{"formula": "MgLiBi", "sg": "F-43m", "xc": "PET-OMat-S (machine-learned potential)", "volume [Å³/atom]": 23.5}